At the transition-state theory on r²SCAN+rVV10 level, MoO2Cl2 adsorbed on a full inhibitor layer of ethanol (bound by EtOH + OH* → C2H5O* + H2O; 4.5 per nm²), less one molecule per cell, on hydroxylated m-ZrO₂(-111), bridging OH coverage 4.5 nm⁻² (surface cell area 1.33 nm²) (remark: not checked against measurements; with estimated vibrations) shows an Arrhenius E_a for molecular desorption at 400 °C of 2.14 eV, a log10 of the pre-exponential for desorption of the adsorbed molecule without reaction, in s⁻¹, at 400 °C of 18.7, a common logarithm of k_des in s⁻¹ for the molecularly adsorbed species leaving intact at 250 °C of -2.0, a common logarithm of k_des in s⁻¹ for the molecularly adsorbed species leaving intact at 400 °C of 2.6 and a common logarithm of k_des in s⁻¹ for the molecularly adsorbed species leaving intact at 550 °C of 5.5. According to transition-state theory on optB88-vdW//r²SCAN+rVV10, Mo(CO)6 adsorbed on a full inhibitor layer of 1,2,4-triazole (bound by triazole → C2H3N3*; 2.7 per nm²) on clean W(110) (surface cell area 1.48 nm²) (remark: not checked against measurements; with estimated vibrations) has an Arrhenius E_a for molecular desorption at 250 °C of 0.88 eV, a common logarithm of k_des in s⁻¹ for the molecularly adsorbed species leaving intact at 150 °C of 9.0, a common logarithm of k_des in s⁻¹ for the molecularly adsorbed species leaving intact at 250 °C of 11.1 and a common logarithm of k_des in s⁻¹ for the molecularly adsorbed species leaving intact at 350 °C of 12.4. According to transition-state theory on optB88-vdW//r²SCAN+rVV10, MoCl5 adsorbed on a full inhibitor layer of aniline (bound by aniline + OH* → C6H6N* + H2O; 2.7 per nm²), less one molecule per cell, on amorphous MoO3 with 4.1 OH per nm² (a model of molybdenum's native oxide) (1.46 nm² cell) (remark: not checked against measurements; one patch of a glass that a learned potential made; with estimated vibrations) has an Arrhenius E_a for molecular desorption at 400 °C of 1.76 eV, a common logarithm of k_des in s⁻¹ for the molecularly adsorbed species leaving intact at 250 °C of 0.4, a common logarithm of k_des in s⁻¹ for the molecularly adsorbed species leaving intact at 400 °C of 4.2 and a common logarithm of k_des in s⁻¹ for the molecularly adsorbed species leaving intact at 550 °C of 6.6. According to transition-state theory on r²SCAN+rVV10, tetrakis(dimethylamido)hafnium adsorbed on a full inhibitor layer of butylamine (bound by BuNH2 → C4H11N*; 1.7 per nm²) on amorphous Si₃N₄ surface with 4.3 NH₂ nm⁻² and 4.3 NH nm⁻² (surface cell area 1.16 nm²) (remark: not checked against measurements; one patch of a glass that a learned potential made; the reference layer relaxed to a lower form; the slab has a lower form; with estimated vibrations) has an Arrhenius E_a for molecular desorption at 250 °C of 1.16 eV, a log10 of the pre-exponential for desorption of the adsorbed molecule without reaction, in s⁻¹, at 250 °C of 24.0, a common logarithm of k_des in s⁻¹ for the molecularly adsorbed species leaving intact at 150 °C of 10.2 and a common logarithm of k_des in s⁻¹ for the molecularly adsorbed species leaving intact at 250 °C of 12.9. At the transition-state theory on ωB97M-V//r²SCAN+rVV10 level, tricarbonyl(trimethylenemethane)ruthenium adsorbed on a full inhibitor layer of butylphosphonic acid (bound by BuPO3H2 + OH* → PC4H10O3* + H2O; 3.4 per nm²) on amorphous TiO2 with 4.1 OH per nm² (1.46 nm² cell) (remark: not checked against measurements; one patch of a glass that a learned potential made; with estimated vibrations) shows an Arrhenius E_a for molecular desorption at 250 °C of 0.68 eV, a common logarithm of k_des in s⁻¹ for the molecularly adsorbed species leaving intact at 150 °C of 9.4, a common logarithm of k_des in s⁻¹ for the molecularly adsorbed species leaving intact at 250 °C of 11.0 and a common logarithm of k_des in s⁻¹ for the molecularly adsorbed species leaving intact at 350 °C of 12.0. According to transition-state theory on rev-vdW-DF2//r²SCAN+rVV10, HCOOH adsorbed on amorphous HfO₂ surface bearing 6.7 OH groups per nm² (surface cell area 1.19 nm²) (remark: not checked against measurements; one patch of a glass that a learned potential made) has an Arrhenius E_a for molecular desorption at 250 °C of 1.01 eV, a common logarithm of k_des in s⁻¹ for the molecularly adsorbed species leaving intact at 150 °C of 5.2, a common logarithm of k_des in s⁻¹ for the molecularly adsorbed species leaving intact at 250 °C of 7.5, a common logarithm of k_des in s⁻¹ for the molecularly adsorbed species leaving intact at 350 °C of 9.1 and a common logarithm of k_des in s⁻¹ for the molecularly adsorbed species leaving intact at 450 °C of 10.2. According to transition-state theory on HSE06-D3(BJ)//r²SCAN+rVV10, CF3C2H4SH adsorbed on amorphous Al2O3 with 7.2 OH per nm² (1.11 nm² cell) (remark: not checked against measurements; one patch of a glass that a learned potential made; the slab has a lower form) has an Arrhenius E_a for molecular desorption at 250 °C of 0.86 eV, a common logarithm of k_des in s⁻¹ for the molecularly adsorbed species leaving intact at 150 °C of 7.7, a common logarithm of k_des in s⁻¹ for the molecularly adsorbed species leaving intact at 250 °C of 9.7, a common logarithm of k_des in s⁻¹ for the molecularly adsorbed species leaving intact at 350 °C of 11.0 and a common logarithm of k_des in s⁻¹ for the molecularly adsorbed species leaving intact at 450 °C of 12.0. At the transition-state theory on rev-vdW-DF2//r²SCAN+rVV10 level, MoO2Cl2 adsorbed on clean C54-TiSi₂(001) surface (surface cell area 1.57 nm²) (remark: not checked against measurements; the slab has a lower form) shows an Arrhenius E_a for molecular desorption at 250 °C of 5.10 eV, a common logarithm of k_des in s⁻¹ for the molecularly adsorbed species leaving intact at 150 °C of -41.7, a common logarithm of k_des in s⁻¹ for the molecularly adsorbed species leaving intact at 250 °C of -30.1, a common logarithm of k_des in s⁻¹ for the molecularly adsorbed species leaving intact at 350 °C of -22.2 and a common logarithm of k_des in s⁻¹ for the molecularly adsorbed species leaving intact at 450 °C of -16.6. According to transition-state theory on optB88-vdW//r²SCAN+rVV10, trichloro(cyclopentadienyl)hafnium adsorbed on a full inhibitor layer of acetic acid (bound by AcOH + OH* → C2H3O2* + H2O; 3.4 per nm²), less one molecule per cell, on amorphous SiO₂ surface bearing 4.1 OH groups per nm² (surface cell area 1.45 nm²) (remark: not checked against measurements; one patch of a glass that a learned potential made; the slab has a lower form; with estimated vibrations) has an Arrhenius E_a for molecular desorption at 250 °C of 0.97 eV, a common logarithm of k_des in s⁻¹ for the molecularly adsorbed species leaving intact at 150 °C of 6.2, a common logarithm of k_des in s⁻¹ for the molecularly adsorbed species leaving intact at 250 °C of 8.4 and a common logarithm of k_des in s⁻¹ for the molecularly adsorbed species leaving intact at 350 °C of 9.9. At the transition-state theory on HSE06-D3(BJ)//r²SCAN+rVV10 level, (benzene)(1,3-cyclohexadiene)ruthenium adsorbed on OH-terminated a-WO₃ (4.1 OH/nm²) as a model for tungsten native oxide (surface cell area 1.46 nm²) (remark: not checked against measurements; one patch of a glass that a learned potential made) shows an Arrhenius E_a for molecular desorption at 250 °C of 0.78 eV, a common logarithm of k_des in s⁻¹ for the molecularly adsorbed species leaving intact at 150 °C of 8.7, a common logarithm of k_des in s⁻¹ for the molecularly adsorbed species leaving intact at 250 °C of 10.5, a common logarithm of k_des in s⁻¹ for the molecularly adsorbed species leaving intact at 350 °C of 11.7 and a common logarithm of k_des in s⁻¹ for the molecularly adsorbed species leaving intact at 450 °C of 12.6. At the transition-state theory on HSE06-D3(BJ)//r²SCAN+rVV10 level, MoF6 adsorbed on wurtzite CoO(0001) with 5.7 bridging OH per nm² (a model of cobalt's native oxide) (1.40 nm² cell) (remark: not checked against measurements; includes a rearrangement of the surface) shows an Arrhenius E_a for molecular desorption at 250 °C of 3.00 eV, a common logarithm of k_des in s⁻¹ for the molecularly adsorbed species leaving intact at 150 °C of -18.6, a common logarithm of k_des in s⁻¹ for the molecularly adsorbed species leaving intact at 250 °C of -11.7, a common logarithm of k_des in s⁻¹ for the molecularly adsorbed species leaving intact at 350 °C of -7.1 and a common logarithm of k_des in s⁻¹ for the molecularly adsorbed species leaving intact at 450 °C of -3.8. At the transition-state theory on optB88-vdW//r²SCAN+rVV10 level, bis(ethylcyclopentadienyl)ruthenium adsorbed on a full inhibitor layer of pentanenitrile (bound by BuCN → C5H8N* + ½ H2; 2.5 per nm²), less one molecule per cell, on clean Ru(0001) (surface cell area 1.57 nm²) (remark: not checked against measurements; with estimated vibrations) shows an Arrhenius E_a for molecular desorption at 250 °C of 1.32 eV, a common logarithm of k_des in s⁻¹ for the molecularly adsorbed species leaving intact at 150 °C of 2.8, a common logarithm of k_des in s⁻¹ for the molecularly adsorbed species leaving intact at 250 °C of 5.8 and a common logarithm of k_des in s⁻¹ for the molecularly adsorbed species leaving intact at 350 °C of 7.8. At the transition-state theory on r²SCAN+rVV10 level, RuO4 adsorbed on a full inhibitor layer of 3-hexyne (bound by hexyne → C6H9* + ½ H2; 2.8 per nm²) on clean TiN (100) facet (surface cell area 1.78 nm²) (remark: not checked against measurements; its electronic state is in doubt; with estimated vibrations) shows an Arrhenius E_a for molecular desorption at 250 °C of 4.73 eV, a log10 of the pre-exponential for desorption of the adsorbed molecule without reaction, in s⁻¹, at 250 °C of 17.8, a common logarithm of k_des in s⁻¹ for the molecularly adsorbed species leaving intact at 150 °C of -38.6, a common logarithm of k_des in s⁻¹ for the molecularly adsorbed species leaving intact at 250 °C of -27.8 and a common logarithm of k_des in s⁻¹ for the molecularly adsorbed species leaving intact at 350 °C of -20.5. At the transition-state theory on r²SCAN+rVV10 level, HfCl4 adsorbed on a full inhibitor layer of diethyl sulfide (bound by Et2S → C4H9S* + ½ H2; 2.7 per nm²) on clean Cu(111) (surface cell area 1.48 nm²) (remark: not checked against measurements; the inhibitors move aside, over an unknown barrier; with estimated vibrations) shows an Arrhenius E_a for molecular desorption at 250 °C of 1.06 eV, a log10 of the pre-exponential for desorption of the adsorbed molecule without reaction, in s⁻¹, at 250 °C of 16.8, a common logarithm of k_des in s⁻¹ for the molecularly adsorbed species leaving intact at 150 °C of 4.2, a common logarithm of k_des in s⁻¹ for the molecularly adsorbed species leaving intact at 250 °C of 6.7 and a common logarithm of k_des in s⁻¹ for the molecularly adsorbed species leaving intact at 350 °C of 8.3. At the transition-state theory on HSE06-D3(BJ)//r²SCAN+rVV10 level, MoCl5 adsorbed on a full inhibitor layer of (dimethylamino)trimethylsilane (bound by SiMe3(NMe2) + H* → SiC3H9* + C2H7N; 2.5 per nm²), less one molecule per cell, on amorphous Si₂N₂O slab bearing NH₂ (1.7 nm⁻²), OH (3.4 nm⁻²) and NH (3.4 nm⁻²) (surface cell area 1.18 nm²) (remark: not checked against measurements; its electronic state is in doubt; one patch of a glass that a learned potential made; the slab has a lower form; with estimated vibrations) shows an Arrhenius E_a for molecular desorption at 400 °C of 0.60 eV, a common logarithm of k_des in s⁻¹ for the molecularly adsorbed species leaving intact at 250 °C of 10.7, a common logarithm of k_des in s⁻¹ for the molecularly adsorbed species leaving intact at 400 °C of 12.0 and a common logarithm of k_des in s⁻¹ for the molecularly adsorbed species leaving intact at 550 °C of 12.8. According to transition-state theory on HSE06-D3(BJ)//r²SCAN+rVV10, Ge2H6 adsorbed on pristine Ge(100) with tilted dimers in a p(2×2) arrangement (surface cell area 1.28 nm²) (remark: not checked against measurements) has an Arrhenius E_a for molecular desorption at 250 °C of 0.71 eV, a common logarithm of k_des in s⁻¹ for the molecularly adsorbed species leaving intact at 150 °C of 7.4, a common logarithm of k_des in s⁻¹ for the molecularly adsorbed species leaving intact at 250 °C of 9.1, a common logarithm of k_des in s⁻¹ for the molecularly adsorbed species leaving intact at 350 °C of 10.2 and a common logarithm of k_des in s⁻¹ for the molecularly adsorbed species leaving intact at 450 °C of 10.9. According to transition-state theory on rev-vdW-DF2//r²SCAN+rVV10, MoF6 adsorbed on bare TiC(100) (1.21 nm² cell) (remark: not checked against measurements) has an Arrhenius E_a for molecular desorption at 250 °C of 2.32 eV, a common logarithm of k_des in s⁻¹ for the molecularly adsorbed species leaving intact at 150 °C of -9.4, a common logarithm of k_des in s⁻¹ for the molecularly adsorbed species leaving intact at 250 °C of -4.1, a common logarithm of k_des in s⁻¹ for the molecularly adsorbed species leaving intact at 350 °C of -0.5 and a common logarithm of k_des in s⁻¹ for the molecularly adsorbed species leaving intact at 450 °C of 2.1. According to transition-state theory on r²SCAN+rVV10, (diethylamino)trimethylsilane adsorbed on clean Mo(110) (surface cell area 1.12 nm²) has an Arrhenius E_a for molecular desorption at 250 °C of 1.16 eV, a log10 of the pre-exponential for desorption of the adsorbed molecule without reaction, in s⁻¹, at 250 °C of 19.0, a common logarithm of k_des in s⁻¹ for the molecularly adsorbed species leaving intact at 150 °C of 5.2, a common logarithm of k_des in s⁻¹ for the molecularly adsorbed species leaving intact at 250 °C of 7.9, a common logarithm of k_des in s⁻¹ for the molecularly adsorbed species leaving intact at 350 °C of 9.6 and a common logarithm of k_des in s⁻¹ for the molecularly adsorbed species leaving intact at 450 °C of 10.9. At the transition-state theory on HSE06-D3(BJ)//r²SCAN+rVV10 level, tris(acetylacetonato)ruthenium adsorbed on AlN(0001) with 3/4 ML NH₂ and 1/4 ML NH₃ on the top-layer Al atoms (surface cell area 1.00 nm²) (remark: not checked against measurements; crowded by its periodic images; the polar slab has an unscreened field) shows an Arrhenius E_a for molecular desorption at 250 °C of 0.83 eV, a common logarithm of k_des in s⁻¹ for the molecularly adsorbed species leaving intact at 150 °C of 10.5 and a common logarithm of k_des in s⁻¹ for the molecularly adsorbed species leaving intact at 250 °C of 12.4.